DFT results

At the DFT (LDA) level, Ga3SbN4 in P3m1, #156 (remark: doubtful: it includes the strain energy of another functional's geometry) shows a formation energy of -0.28 eV per atom.
At the DFT (LDA) level, CdGa2S4 (cadmium thiogallate) in I-4, #82 shows a formation energy of -0.77 eV per atom.
According to DFT-PBE, Sc2Co3Ga9 in Cmcm has a formation energy of -0.45 eV per atom.
According to DFT-r2SCAN, AlTaO4 (aluminum tantalate) in P-1, #2 (ordered, space group P-1, 53% unlike pairs) (remark: doubtful: it includes the strain energy of another functional's geometry) has a formation energy of -3.18 eV per atom.
At the DFT (LDA) level, Hf2Zr3VN6 (hafnium zirconium vanadium nitride) in P3m1, #156 (remark: doubtful: it includes the strain energy of another functional's geometry) shows a formation energy of -1.94 eV per atom.
At the PBE+D3(BJ) level, W2MoTaS8 (tungsten molybdenum tantalum sulfide) in P-6m2, #187 shows a formation energy of -1.02 eV per atom.
At the DFT-PBE level, CaHgAs in P63/mmc shows a formation energy of -0.67 eV per atom.
At the DFT (LDA) level, ScTe in Fm-3m shows a formation energy of -1.25 eV per atom.
At the vdW-DF-C09 level, Pb2ZrSnO6 in Fm-3m (remark: doubtful: it includes the strain energy of another functional's geometry) shows a formation energy of -2.15 eV per atom.
According to DFT-PBE, ordered PdGe0.5Si0.5 in Pmc2_1, #26 has a formation energy of -0.47 eV per atom.
According to DFT-PBE, ordered W0.2Mo0.8 in R-3m, #166 has a formation energy of 0.39 eV per atom.
According to DFT-PBE, YNi3Sn2 in P-62m has a formation energy of -0.45 eV per atom.
According to DFT-PBE, RuCoSi2 (ruthenium cobalt silicide) in P2_1, #4 has a formation energy of -0.56 eV per atom.
At the SevenNet-0+D3(BJ) (machine-learned potential) level, HfZr3O8 in I-42m shows a formation energy of -3.46 eV per atom.
At the DFT (LDA) level, TaHf5CN5 in P3m1, #156 (remark: doubtful: it includes the strain energy of another functional's geometry) shows a formation energy of -1.87 eV per atom.
At the MACE-MPA-0 (machine-learned potential) level, ScGaAl2Se6 (scandium gallium aluminum selenide) in R3, #146 shows a formation energy of -0.87 eV per atom.